Relaxed structures from a DFT study of an N dangling bond (backed by two Si) near the interface of nitrided SiO2 on Si(110)

They can include metastable forms and reference structures, such as a clean host or a free molecule. Learned potentials proposed many of the starting structures, and made any amorphous part.

A reaction's end (H4N8O68Si155), relaxed in r2SCAN:
235
Lattice="10.8886 0 0 0 11.5491 0 -0.726 -0.4287 31.4864" pbc="T T T"
Si 1.325 7.79 0.533
Si 2.504 5.647 0.704
Si 7.732 1.804 0.863
Si 7.989 5.567 0.948
Si 6.676 7.528 0.922
Si 2.796 9.566 0.865
Si 1.258 11.391 0.942
Si 6.522 11.371 0.908
Si 7.958 9.491 1.024
Si 2.422 1.904 1.052
Si 1.081 3.828 1.083
Si 6.52 3.764 1.095
Si 10.783 7.643 2.6
Si 9.312 1.799 2.693
Si 3.819 5.723 2.73
Si 9.364 5.741 2.827
Si 5.292 7.553 2.836
Si 10.736 11.445 2.846
Si 5.086 3.736 2.909
Si 10.602 3.766 2.923
Si 3.954 9.49 2.877
Si 9.362 9.525 2.891
Si 5.202 11.45 2.859
Si 3.76 1.777 2.98
Si 1.138 7.606 4.645
Si 7.962 1.822 4.661
Si 6.592 3.76 4.726
Si 2.481 5.682 4.681
Si 7.967 5.695 4.741
Si 2.51 9.509 4.738
Si 6.614 11.449 4.74
Si 1.141 3.736 4.787
Si 6.607 7.594 4.776
Si 7.97 9.514 4.79
Si 1.144 11.436 4.804
Si 2.483 1.805 4.901
Si 9.309 1.823 6.623
Si 3.865 5.668 6.615
Si 10.674 7.597 6.612
Si 10.672 3.747 6.694
Si 5.25 3.752 6.669
Si 9.316 5.67 6.674
Si 5.226 7.593 6.675
Si 3.872 9.52 6.667
Si 9.308 9.513 6.716
Si 5.248 11.438 6.679
Si 10.66 11.436 6.702
Si 3.895 1.82 6.756
Si 1.15 -0.105 8.613
Si 6.596 -0.113 8.617
Si 7.955 1.815 8.566
Si 1.156 3.739 8.601
Si 6.601 3.747 8.591
Si 2.513 5.667 8.553
Si 7.961 5.672 8.605
Si 1.149 7.591 8.552
Si 6.588 7.587 8.603
Si 2.508 9.519 8.587
Si 7.951 9.509 8.636
Si 2.521 1.816 8.659
Si -0.206 -0.113 10.534
Si 9.323 1.81 10.496
Si -0.203 3.736 10.514
Si 5.234 3.742 10.507
Si 3.867 5.664 10.485
Si 9.326 5.667 10.532
Si -0.2 7.592 10.505
Si 5.225 7.591 10.517
Si 3.866 9.514 10.516
Si 5.234 -0.116 10.553
Si 3.88 1.812 10.576
Si 9.321 9.512 10.554
Si 7.952 1.801 12.415
Si 1.157 3.728 12.432
Si 6.603 3.73 12.414
Si 2.514 5.664 12.413
Si 1.153 7.591 12.443
Si 6.593 7.596 12.434
Si 1.156 -0.114 12.459
Si 6.597 -0.117 12.488
Si 2.525 1.799 12.502
Si 7.951 5.671 12.455
Si 2.522 9.516 12.451
Si 7.963 9.51 12.488
Si -0.272 3.721 14.294
Si 5.226 3.711 14.313
Si 3.916 5.659 14.305
Si -0.216 -0.117 14.37
Si 3.881 1.778 14.445
Si 9.286 1.78 14.35
Si 9.307 5.667 14.388
Si -0.209 7.59 14.381
Si 5.256 7.606 14.364
Si 3.907 9.539 14.364
Si 9.327 9.515 14.42
Si 5.292 -0.121 14.469
Si 1.109 3.734 16.153
Si 6.587 3.694 16.203
Si 2.496 5.622 16.155
Si 1.27 7.607 16.218
Si 6.682 7.628 16.247
Si 1.072 -0.133 16.336
Si 2.414 1.811 16.313
Si 7.949 1.79 16.297
Si 7.917 5.641 16.306
Si 2.539 9.568 16.263
Si 8.077 9.512 16.428
Si 6.617 -0.17 16.473
Si 3.925 5.638 17.972
Si 5.214 7.569 18.027
Si 5.229 3.717 18.088
Si -0.163 3.767 18.087
Si 9.43 5.697 18.09
Si 3.743 1.786 18.235
Si 9.319 1.869 18.202
Si 0.006 7.495 18.154
Si 3.786 9.386 18.248
Si -0.263 -0.072 18.324
Si 5.083 -0.099 18.339
Si 9.484 9.371 18.389
O 0.943 3.955 19.315
O 6.332 4.018 19.317
H 8.45 1.943 19.412
O 3.198 5.812 19.443
O 5.907 7.488 19.517
O 2.757 8.901 19.465
O 0.718 0.225 19.614
O 9.06 5.927 19.71
N 0.657 7.08 19.771
O 8.623 9.015 19.76
O 5.632 0.405 19.868
N 3.159 1.421 19.898
Si 1.855 8.058 20.544
Si 1.666 1.035 20.635
Si 10.284 6.327 20.741
Si 4.617 1.288 20.829
Si 1.046 3.894 20.938
Si 6.003 4.04 20.912
Si 3.442 5.665 21.04
O 4.964 2.839 21.128
Si 5.904 7.135 21.089
O 0.896 2.32 21.296
N 5.186 5.54 21.344
Si 8.544 8.447 21.284
O 1.107 9.221 21.403
O 2.509 4.405 21.461
O 7.422 7.311 21.537
N -0.227 4.869 21.605
O 7.341 3.57 21.715
N 2.822 7.146 21.705
O 9.837 7.558 21.711
O 2.034 0.087 21.88
O 5.144 8.278 21.96
O 8.3 9.757 22.179
O 4.667 0.643 22.303
O 8.236 0.905 22.324
Si 1.713 10.208 22.522
Si 7.808 2.425 22.793
Si 3.787 8.092 22.822
O 3.06 9.509 23.1
Si 8.04 11.022 23.123
Si 10.008 4.499 23.17
O 9.18 3.092 23.374
Si 5.511 0.751 23.677
O 6.476 2.101 23.733
O 8.98 5.651 23.654
O 0.654 10.448 23.683
O 6.53 11.036 23.728
O 0.475 4.475 24.077
O 4.191 7.492 24.284
O 9.043 10.865 24.371
O 6.731 6.815 24.525
O 4.407 0.664 24.874
Si -0.345 10.645 24.904
Si 8.162 6.17 24.956
Si 5.322 6.938 25.312
Si 0.917 5.212 25.437
O 0.78 6.844 25.383
O 9.039 7.343 25.641
O 0.033 0.437 25.734
O 4.854 5.468 25.77
O 2.388 4.677 25.868
H 7.911 5.062 25.885
O -0.197 9.336 25.855
Si -0.376 7.751 26.137
O 4.916 10.042 26.234
Si 4.116 -0.129 26.252
O -0.23 4.786 26.498
Si 3.809 4.667 26.665
O 5.549 7.705 26.735
O 2.583 11.067 26.683
O 4.545 3.226 26.889
Si -0.461 0.816 27.225
O 8.948 0.158 27.367
Si 5.585 9.17 27.416
O 4.761 0.724 27.472
O -0.483 2.397 27.484
O 7.093 9.715 27.634
O -0.283 7.475 27.728
Si -0.191 3.937 27.856
Si 4.872 2.192 28.068
Si 1.874 10.743 28.129
O 3.594 5.23 28.171
O 0.595 0.162 28.273
Si 8.185 10.665 28.344
O 1.486 9.202 28.411
O 1.278 4.114 28.499
O 4.745 9.244 28.824
O 9.621 4.574 28.877
O 6.183 2.265 28.968
Si 0.681 7.883 28.956
O 9.317 9.716 28.993
O 3.581 2.405 29.152
Si 2.296 5.2 29.155
O 1.746 6.701 29.201
O 2.956 11.124 29.292
H 3.181 1.535 29.447
O 7.457 0.009 29.476
O 8.566 2.443 29.759
Si 7.264 1.533 29.993
Si 3.968 10.055 30.024
Si 9.129 3.874 30.25
N -0.122 8.026 30.482
Si 9.662 9.352 30.531
N 2.642 4.654 30.728
Si 3.484 3.138 30.814
O 5.005 10.88 30.933
O 8.096 4.85 31.016
O 3.08 9.115 31.007
O 5.017 3.54 31.123
O -0.504 3.505 31.167
H 5.082 7.127 31.194
O 8.271 8.964 31.233
O -0.561 10.677 31.198
N 2.906 1.768 31.437

A reaction's end (H4N8O68Si155), relaxed in r2SCAN:
235
Lattice="10.8886 0 0 0 11.5491 0 -0.726 -0.4287 31.4864" pbc="T T T"
N 3.838 2.201 0.046
Si 1.355 7.77 0.524
Si 2.547 5.627 0.668
Si 7.728 1.818 0.862
Si 6.705 7.495 0.938
Si 2.81 9.553 0.906
Si 1.306 11.407 0.926
Si 2.515 1.912 0.994
Si 1.13 3.808 1.04
Si 8.017 5.528 0.963
Si 6.592 11.349 1.042
Si 6.497 3.766 1.105
Si 7.998 9.446 1.082
Si 10.825 7.624 2.604
Si 9.335 1.791 2.683
Si 3.822 5.711 2.725
Si 9.408 5.72 2.825
Si 5.307 7.531 2.844
Si 10.777 11.448 2.836
Si 5.087 3.729 2.925
Si 10.651 3.743 2.893
Si 3.955 9.457 2.913
Si 9.419 9.512 2.919
Si 5.155 11.445 2.884
Si 3.744 1.789 2.986
Si 7.977 1.818 4.651
Si 6.604 3.754 4.728
Si 2.497 5.67 4.684
Si 7.994 5.68 4.735
Si 1.154 7.591 4.661
Si 6.632 11.441 4.731
Si 1.154 3.725 4.787
Si 6.631 7.578 4.775
Si 2.515 9.498 4.768
Si 7.989 9.504 4.792
Si 1.154 11.43 4.814
Si 2.492 1.794 4.92
Si 9.316 1.817 6.622
Si 3.879 5.659 6.617
Si 10.68 7.59 6.619
Si 5.267 3.746 6.675
Si 10.681 3.74 6.69
Si 9.325 5.662 6.678
Si 5.243 7.583 6.674
Si 3.889 9.511 6.68
Si 9.315 9.507 6.726
Si 5.261 11.432 6.676
Si 10.666 11.43 6.706
Si 3.911 1.815 6.765
Si 1.159 -0.108 8.616
Si 6.605 -0.116 8.618
Si 7.962 1.812 8.567
Si 1.164 3.734 8.598
Si 6.608 3.743 8.6
Si 2.521 5.662 8.553
Si 7.968 5.668 8.608
Si 1.158 7.588 8.557
Si 6.595 7.582 8.606
Si 2.517 9.515 8.595
Si 7.956 9.504 8.642
Si 2.53 1.812 8.664
Si -0.201 -0.113 10.536
Si 9.328 1.809 10.497
Si -0.197 3.735 10.512
Si 5.237 3.741 10.512
Si 3.869 5.663 10.488
Si 9.331 5.665 10.535
Si -0.195 7.591 10.507
Si 5.227 7.589 10.517
Si 3.87 9.513 10.523
Si 5.237 -0.116 10.555
Si 3.883 1.811 10.583
Si 9.326 9.511 10.559
Si 7.953 1.803 12.416
Si 1.157 3.729 12.432
Si 6.604 3.732 12.42
Si 2.513 5.666 12.413
Si 1.153 7.593 12.447
Si 6.594 7.598 12.432
Si 1.156 -0.111 12.463
Si 6.598 -0.115 12.491
Si 2.525 1.801 12.508
Si 7.952 5.673 12.455
Si 2.522 9.519 12.454
Si 7.964 9.513 12.49
Si -0.276 3.724 14.292
Si 5.222 3.716 14.316
Si 3.912 5.664 14.304
Si -0.219 -0.112 14.372
Si 9.282 1.784 14.352
Si 9.304 5.671 14.39
Si -0.212 7.596 14.383
Si 5.252 7.611 14.357
Si 3.906 9.545 14.365
Si 9.323 9.521 14.424
Si 5.289 -0.115 14.473
Si 3.877 1.784 14.451
Si 1.102 3.74 16.15
Si 6.577 3.701 16.209
Si 2.487 5.629 16.151
Si 1.265 7.616 16.22
Si 6.673 7.638 16.238
Si 1.068 -0.127 16.338
Si 2.408 1.818 16.32
Si 7.942 1.798 16.298
Si 7.906 5.649 16.303
Si 2.538 9.576 16.264
Si 8.067 9.522 16.429
Si 6.608 -0.16 16.482
Si 3.914 5.647 17.967
Si 5.205 7.574 18.016
Si 5.215 3.723 18.094
Si -0.173 3.784 18.081
Si 9.417 5.713 18.085
Si -0.008 7.511 18.149
Si 3.729 1.792 18.249
Si 9.312 1.882 18.201
Si -0.273 -0.061 18.323
Si 3.779 9.395 18.254
Si 5.074 -0.089 18.355
Si 9.47 9.386 18.391
O 0.939 3.976 19.301
O 6.314 4.025 19.323
H 8.443 1.954 19.411
O 3.185 5.833 19.434
O 5.925 7.474 19.49
O 2.734 8.924 19.461
O 0.702 0.236 19.616
O 9.04 5.951 19.702
N 0.637 7.1 19.767
O 8.61 9.038 19.764
O 5.613 0.413 19.889
N 3.141 1.424 19.912
Si 1.83 8.083 20.54
Si 1.641 1.052 20.642
Si 10.264 6.347 20.735
Si 4.597 1.298 20.848
Si 1.03 3.917 20.925
Si 5.98 4.052 20.918
Si 3.424 5.688 21.033
O 4.939 2.853 21.135
Si 5.895 7.146 21.067
O 0.871 2.346 21.284
N 5.167 5.559 21.338
Si 8.525 8.465 21.287
O 1.081 9.245 21.402
O 2.491 4.428 21.452
O 7.406 7.325 21.535
N -0.247 4.884 21.587
O 7.317 3.58 21.72
N 2.801 7.17 21.693
O 9.819 7.577 21.709
O 1.981 0.118 21.904
O 5.122 8.311 21.899
O 8.269 9.769 22.187
O 4.641 0.662 22.326
O 8.214 0.912 22.337
Si 1.684 10.227 22.53
Si 7.785 2.435 22.8
Si 3.778 8.129 22.783
O 3.052 9.543 23.07
Si 8.012 11.032 23.138
Si 9.995 4.505 23.153
O 9.163 3.102 23.365
O 8.979 5.665 23.64
Si 5.484 0.77 23.704
O 6.457 2.116 23.743
O 0.642 10.432 23.716
O 6.505 11.053 23.748
O 0.466 4.473 24.047
O 4.197 7.54 24.238
O 9.02 10.859 24.382
O 6.73 6.823 24.477
O 4.386 0.691 24.904
Si 8.141 6.154 24.939
Si -0.373 10.62 24.927
Si 5.316 6.946 25.251
Si 0.903 5.192 25.419
O 0.756 6.827 25.382
O 4.82 5.491 25.69
O 9.01 7.299 25.68
O -0.009 0.397 25.785
O 2.372 4.654 25.827
H 7.857 5.026 25.834
O -0.246 9.305 25.871
Si -0.399 7.716 26.152
Si 4.093 -0.068 26.305
O 4.901 10.099 26.27
O -0.259 4.757 26.465
Si 3.804 4.675 26.616
O 5.557 7.721 26.668
O 2.563 11.079 26.719
O 4.574 3.257 26.816
Si -0.468 0.81 27.276
Si 5.583 9.16 27.374
O 8.91 0.213 27.462
O 4.697 0.79 27.527
O -0.453 2.39 27.505
O 7.086 9.707 27.637
O -0.282 7.443 27.745
Si -0.192 3.943 27.843
Si 4.788 2.292 28.104
O 3.571 5.329 28.083
Si 1.866 10.741 28.163
O 0.571 0.133 28.326
O 1.474 9.189 28.427
Si 8.153 10.665 28.364
O 1.261 4.176 28.479
O 4.765 9.166 28.809
O 6.192 2.287 28.925
O 9.589 4.545 28.857
Si 0.686 7.859 28.967
O 9.281 9.733 29.028
O 3.624 2.722 29.107
Si 2.334 5.199 29.14
O 1.767 6.708 29.256
O 2.963 11.04 29.334
O 7.31 -0.023 29.497
O 8.594 2.381 29.77
Si 7.223 1.582 29.969
Si 3.959 9.958 29.979
Si 9.141 3.838 30.238
H 6.014 10.967 30.206
N -0.128 8.018 30.493
Si 9.671 9.351 30.553
Si 3.555 3.102 30.699
N 2.668 4.635 30.714
O 5.219 10.761 30.805
O 8.1 4.789 31.023
O -0.478 3.487 31.138
O 5.063 3.594 31.132
O 3.225 9.128 31.134
H 5.139 7.123 31.193
O -0.535 10.671 31.206
O 8.265 8.998 31.254

A reaction's end (H4N8O68Si155), relaxed in r2SCAN:
235
Lattice="10.8886 0 0 0 11.5491 0 -0.726 -0.4287 31.4864" pbc="T T T"
N 3.822 2.231 0.035
Si 1.323 7.766 0.55
Si 2.543 5.635 0.671
Si 1.352 11.43 0.85
Si 7.702 1.819 0.866
Si 6.757 7.545 0.892
Si 2.8 9.53 0.881
Si 2.539 1.935 1.023
Si 1.128 3.81 1.044
Si 8.024 5.55 0.96
Si 6.525 11.371 0.951
Si 6.509 3.788 1.094
Si 8.005 9.535 1.082
Si 10.797 7.631 2.615
Si 9.319 1.799 2.661
Si 3.839 5.736 2.712
Si 10.758 11.448 2.744
Si 9.396 5.725 2.833
Si 5.333 7.561 2.8
Si 5.095 3.747 2.913
Si 10.638 3.749 2.887
Si 3.97 9.483 2.885
Si 9.397 9.522 2.932
Si 5.201 11.453 2.884
Si 3.78 1.788 3.001
Si 7.979 1.824 4.646
Si 6.606 3.763 4.721
Si 2.503 5.687 4.669
Si 7.986 5.691 4.738
Si 1.154 7.604 4.653
Si 2.521 9.508 4.737
Si 1.153 11.438 4.741
Si 6.63 11.452 4.749
Si 1.158 3.739 4.77
Si 6.628 7.595 4.758
Si 7.987 9.519 4.811
Si 2.489 1.804 4.905
Si 9.322 1.827 6.609
Si 3.879 5.669 6.607
Si 10.683 7.599 6.615
Si 5.263 3.752 6.664
Si 10.685 3.752 6.678
Si 9.326 5.673 6.675
Si 5.239 7.596 6.657
Si 3.883 9.524 6.663
Si 9.322 9.517 6.729
Si 5.259 11.443 6.683
Si 10.674 11.439 6.66
Si 3.903 1.822 6.758
Si 2.523 5.67 8.546
Si 1.157 -0.1 8.586
Si 6.604 -0.107 8.62
Si 7.965 1.819 8.557
Si 1.164 3.744 8.591
Si 6.607 3.749 8.59
Si 7.966 5.676 8.602
Si 1.159 7.595 8.553
Si 6.594 7.593 8.592
Si 2.516 9.524 8.582
Si 7.958 9.514 8.642
Si 2.527 1.82 8.658
Si -0.201 -0.107 10.516
Si 9.327 1.816 10.489
Si -0.199 3.743 10.504
Si 5.238 3.746 10.505
Si 3.871 5.669 10.481
Si 9.329 5.672 10.53
Si -0.196 7.597 10.503
Si 5.228 7.597 10.506
Si 3.869 9.521 10.514
Si 5.238 -0.109 10.555
Si 3.881 1.817 10.578
Si 9.326 9.518 10.558
Si 1.154 -0.107 12.449
Si 7.954 1.807 12.411
Si 1.156 3.734 12.426
Si 6.604 3.736 12.415
Si 2.514 5.671 12.408
Si 1.153 7.598 12.443
Si 6.594 7.603 12.425
Si 2.521 9.524 12.447
Si 6.598 -0.11 12.49
Si 2.524 1.806 12.504
Si 7.951 5.678 12.451
Si 7.965 9.518 12.49
Si 9.282 1.787 14.348
Si -0.276 3.728 14.288
Si 5.222 3.719 14.314
Si 3.912 5.668 14.301
Si -0.218 -0.11 14.364
Si 3.876 1.787 14.449
Si 9.303 5.674 14.388
Si -0.212 7.599 14.381
Si 5.252 7.616 14.351
Si 3.905 9.549 14.361
Si 9.323 9.524 14.426
Si 5.288 -0.111 14.472
Si 1.103 3.743 16.147
Si 6.577 3.703 16.208
Si 2.488 5.632 16.15
Si 1.263 7.62 16.221
Si 6.671 7.642 16.235
Si 1.069 -0.126 16.333
Si 2.408 1.82 16.32
Si 7.944 1.801 16.297
Si 7.905 5.652 16.303
Si 2.539 9.577 16.264
Si 8.067 9.524 16.434
Si 6.609 -0.157 16.481
Si 3.915 5.647 17.967
Si 5.207 7.574 18.017
Si 5.213 3.721 18.094
Si -0.172 3.788 18.078
Si 9.416 5.717 18.085
Si 9.315 1.886 18.199
Si -0.01 7.517 18.152
Si -0.27 -0.058 18.321
Si 3.73 1.789 18.251
Si 3.78 9.396 18.256
Si 5.077 -0.09 18.355
Si 9.468 9.392 18.401
O 0.943 3.98 19.298
O 6.309 4.014 19.329
H 8.448 1.958 19.411
O 3.187 5.84 19.436
O 5.936 7.469 19.489
O 2.733 8.932 19.468
O 0.706 0.234 19.617
O 9.039 5.956 19.704
N 0.637 7.105 19.772
O 8.621 9.06 19.79
O 5.619 0.412 19.89
N 3.146 1.418 19.919
Si 1.83 8.086 20.544
Si 1.641 1.053 20.642
Si 10.265 6.347 20.736
Si 4.603 1.291 20.853
Si 1.033 3.919 20.921
Si 5.975 4.046 20.922
Si 3.425 5.692 21.033
Si 5.903 7.143 21.065
O 4.94 2.844 21.154
O 0.872 2.348 21.281
N 5.169 5.557 21.34
Si 8.535 8.466 21.304
O 1.082 9.246 21.415
O 2.492 4.431 21.452
O 7.411 7.329 21.541
N -0.249 4.88 21.584
O 7.314 3.578 21.727
N 2.803 7.173 21.696
O 9.826 7.57 21.72
O 1.97 0.127 21.917
O 5.13 8.308 21.897
O 8.294 9.754 22.235
O 4.656 0.642 22.33
O 8.207 0.905 22.339
Si 1.698 10.229 22.533
Si 7.779 2.43 22.8
Si 3.787 8.13 22.781
Si 9.991 4.493 23.144
O 3.073 9.554 23.059
Si 8.028 11.035 23.158
O 9.162 3.088 23.366
O 8.97 5.648 23.633
Si 5.49 0.758 23.712
O 6.455 2.108 23.75
O 0.684 10.422 23.752
O 6.525 11.05 23.784
O 0.463 4.447 24.038
O 4.194 7.552 24.242
O 9.062 10.912 24.397
O 6.719 6.822 24.492
O 4.38 0.673 24.906
Si 8.118 6.118 24.931
Si -0.353 10.576 24.942
Si 5.302 6.952 25.264
Si 0.905 5.142 25.418
O 0.749 6.777 25.399
O 4.804 5.489 25.677
O 8.995 7.24 25.696
O 2.373 4.606 25.829
H 7.824 4.974 25.801
O 0.062 0.312 25.873
O -0.267 9.246 25.858
Si -0.415 7.658 26.158
Si 4.074 -0.057 26.317
O 4.804 10.073 26.313
O -0.261 4.68 26.453
Si 3.812 4.659 26.614
O 5.524 7.721 26.686
O 2.509 11.141 26.745
O 4.603 3.254 26.824
Si -0.538 0.802 27.265
O 8.891 0.169 27.43
Si 5.532 9.155 27.419
O 4.668 0.795 27.533
O -0.404 2.344 27.562
O 7.042 9.717 27.611
O -0.303 7.39 27.75
Si -0.179 3.931 27.863
Si 4.799 2.291 28.122
O 3.575 5.328 28.071
Si 1.936 10.657 28.174
O 1.421 9.158 28.358
Si 8.104 10.644 28.375
O 0.52 0.069 28.456
O 1.274 4.167 28.478
O 6.195 2.252 28.937
O 9.59 4.517 28.859
O 4.747 9.169 28.855
Si 0.671 7.816 28.963
O 9.268 9.691 28.973
O 3.625 2.745 29.105
Si 2.35 5.193 29.139
O 1.769 6.695 29.234
H 0.164 -0.1 29.396
O 2.938 11.001 29.367
O 7.408 -0.024 29.519
O 8.58 2.368 29.778
Si 7.216 1.53 29.993
Si 3.99 9.964 30.08
Si 9.142 3.811 30.25
N -0.126 8.021 30.483
Si 9.732 9.393 30.5
Si 3.562 3.124 30.701
N 2.672 4.654 30.716
O -0.301 10.773 30.887
O 8.137 4.794 31.037
O 3.102 9.006 31.039
O 5.025 10.786 30.977
O -0.454 3.447 31.118
O 5.068 3.617 31.123
H 5.18 7.151 31.154
O 8.417 9.198 31.368

A reaction's end (H4N8O68Si155), relaxed in HSE06:
235
Lattice="10.8886 0 0 0 11.5491 0 -0.726 -0.4287 31.4864" pbc="T T T"
Si 1.329 7.798 0.552
Si 2.503 5.654 0.72
Si 7.72 1.797 0.881
Si 6.685 7.527 0.947
Si 2.8 9.569 0.885
Si 6.521 11.359 0.932
Si 7.992 5.564 0.965
Si 1.266 11.397 0.967
Si 2.424 1.914 1.063
Si 1.08 3.835 1.097
Si 6.518 3.763 1.118
Si 7.967 9.488 1.057
Si 10.788 7.645 2.616
Si 9.309 1.799 2.703
Si 3.821 5.725 2.743
Si 9.369 5.743 2.841
Si 5.084 3.738 2.929
Si 10.6 3.765 2.937
Si 5.295 7.553 2.853
Si 3.958 9.488 2.895
Si 9.371 9.527 2.917
Si 5.2 11.449 2.878
Si 10.739 11.45 2.865
Si 3.762 1.779 2.988
Si 7.963 1.824 4.67
Si 6.596 3.762 4.738
Si 2.482 5.683 4.691
Si 1.14 7.607 4.657
Si 1.143 3.736 4.797
Si 7.97 5.696 4.75
Si 6.61 7.594 4.789
Si 2.51 9.51 4.75
Si 7.972 9.515 4.805
Si 1.147 11.439 4.819
Si 6.618 11.45 4.753
Si 2.486 1.807 4.91
Si 9.312 1.824 6.628
Si 3.868 5.668 6.62
Si 10.674 7.598 6.618
Si 10.674 3.748 6.7
Si 5.253 3.754 6.676
Si 9.319 5.671 6.68
Si 5.227 7.594 6.683
Si 3.875 9.521 6.673
Si 9.311 9.514 6.726
Si 5.249 11.44 6.686
Si 10.661 11.438 6.71
Si 3.899 1.822 6.762
Si 1.154 -0.104 8.616
Si 6.599 -0.112 8.62
Si 7.956 1.817 8.566
Si 1.159 3.74 8.603
Si 6.604 3.748 8.595
Si 2.514 5.668 8.554
Si 7.963 5.673 8.608
Si 1.152 7.592 8.554
Si 6.59 7.588 8.606
Si 2.51 9.52 8.589
Si 7.952 9.51 8.64
Si 2.522 1.817 8.66
Si -0.204 -0.111 10.533
Si 9.326 1.812 10.492
Si -0.201 3.737 10.512
Si 5.234 3.744 10.505
Si 3.869 5.665 10.482
Si 9.329 5.667 10.53
Si -0.198 7.593 10.502
Si 5.226 7.591 10.515
Si 3.868 9.514 10.514
Si 5.235 -0.115 10.552
Si 3.882 1.813 10.574
Si 9.325 9.513 10.553
Si 7.953 1.802 12.405
Si 1.16 3.728 12.427
Si 6.606 3.731 12.407
Si 2.514 5.665 12.406
Si 7.953 5.672 12.448
Si 1.155 7.592 12.438
Si 6.596 7.596 12.428
Si 2.522 9.517 12.444
Si 1.159 -0.113 12.454
Si 6.6 -0.116 12.481
Si 2.527 1.8 12.497
Si 7.964 9.511 12.481
Si 9.287 1.78 14.335
Si -0.271 3.72 14.286
Si 5.228 3.713 14.302
Si 3.92 5.661 14.291
Si -0.216 -0.116 14.359
Si 3.886 1.779 14.433
Si 9.309 5.666 14.379
Si -0.21 7.591 14.372
Si 5.258 7.607 14.352
Si 3.91 9.54 14.35
Si 9.328 9.517 14.408
Si 5.294 -0.121 14.459
Si 1.116 3.733 16.14
Si 2.497 5.623 16.136
Si 6.589 3.695 16.19
Si 1.273 7.607 16.203
Si 6.685 7.63 16.232
Si 2.537 9.57 16.243
Si 1.076 -0.131 16.319
Si 2.419 1.81 16.296
Si 7.947 1.789 16.275
Si 7.918 5.643 16.293
Si 8.077 9.515 16.412
Si 6.616 -0.169 16.46
Si 3.927 5.635 17.952
Si 5.209 7.568 18.003
Si 5.226 3.71 18.071
Si -0.164 3.769 18.067
Si 9.441 5.703 18.069
Si 0.012 7.501 18.14
Si 3.742 1.78 18.222
Si 9.32 1.871 18.171
Si 3.782 9.384 18.225
Si -0.26 -0.064 18.302
Si 5.078 -0.102 18.325
Si 9.489 9.378 18.365
O 0.92 3.957 19.309
O 6.323 4.008 19.299
H 8.456 1.941 19.381
O 3.2 5.811 19.419
O 2.755 8.903 19.44
O 5.89 7.492 19.495
O 0.705 0.245 19.598
O 9.076 5.923 19.688
O 8.628 9.027 19.733
N 0.66 7.088 19.755
O 5.619 0.395 19.855
N 3.155 1.412 19.88
Si 1.862 8.062 20.525
Si 1.661 1.04 20.621
Si 10.288 6.334 20.723
Si 4.611 1.283 20.814
Si 1.041 3.903 20.928
Si 5.993 4.033 20.89
Si 3.444 5.67 21.015
O 4.951 2.836 21.1
Si 5.903 7.132 21.061
O 0.907 2.33 21.286
N 5.185 5.538 21.315
Si 8.541 8.456 21.252
O 2.503 4.42 21.44
O 1.118 9.219 21.392
O 7.422 7.318 21.495
N -0.224 4.882 21.602
O 7.324 3.559 21.697
N 2.834 7.152 21.68
O 9.83 7.567 21.681
O 2.024 0.088 21.863
O 5.153 8.27 21.943
O 8.292 9.764 22.145
O 4.671 0.654 22.295
O 8.239 0.912 22.308
Si 1.722 10.207 22.508
Si 7.804 2.427 22.777
Si 3.797 8.093 22.801
O 3.074 9.512 23.07
Si 8.046 11.025 23.097
Si 10.002 4.509 23.162
O 9.17 3.104 23.35
Si 5.518 0.75 23.666
O 6.481 2.099 23.723
O 8.974 5.656 23.653
O 0.68 10.438 23.685
O 6.542 11.041 23.707
O 0.459 4.476 24.08
O 4.199 7.509 24.268
O 9.061 10.858 24.331
O 6.725 6.803 24.542
O 4.423 0.654 24.87
Si -0.34 10.626 24.889
Si 8.154 6.151 24.962
Si 5.312 6.949 25.311
O 0.769 6.819 25.414
Si 0.902 5.189 25.451
O 0.03 0.409 25.735
O 9.03 7.308 25.668
O 4.814 5.494 25.772
O -0.214 9.309 25.826
O 2.372 4.651 25.877
H 7.903 5.025 25.869
Si -0.388 7.734 26.149
Si 4.131 -0.118 26.26
O 4.955 10.071 26.269
O -0.238 4.748 26.509
Si 3.79 4.681 26.676
O 5.539 7.719 26.731
O 2.606 11.05 26.688
O 4.561 3.266 26.92
Si -0.451 0.789 27.229
O 8.961 0.132 27.381
Si 5.597 9.168 27.439
O 4.743 0.765 27.469
O -0.476 2.368 27.501
O -0.296 7.491 27.744
O 7.107 9.692 27.672
Si -0.199 3.91 27.87
Si 4.872 2.218 28.087
Si 1.895 10.727 28.131
O 3.559 5.253 28.173
O 0.616 0.143 28.267
O 1.494 9.191 28.417
Si 8.191 10.658 28.368
O 1.261 4.107 28.524
O 4.756 9.227 28.845
O 9.606 4.547 28.881
O 6.181 2.267 28.989
Si 0.671 7.889 28.971
O 9.32 9.722 29.034
O 3.587 2.431 29.173
Si 2.274 5.2 29.17
O 1.712 6.693 29.225
O 2.973 11.103 29.297
O 7.457 0.017 29.48
H 3.183 1.572 29.478
O 8.56 2.439 29.805
Si 7.258 1.531 30.012
Si 3.974 10.038 30.041
Si 9.122 3.876 30.269
N -0.117 8.035 30.507
Si 9.668 9.357 30.568
N 2.637 4.666 30.743
Si 3.481 3.156 30.835
O 8.092 4.855 31.03
O 3.079 9.112 31.027
O 5.011 10.853 30.958
O -0.509 3.529 31.188
O 5.01 3.553 31.155
H 5.098 7.134 31.217
O -0.554 10.679 31.232
O 8.283 8.966 31.273
N 2.895 1.782 31.439
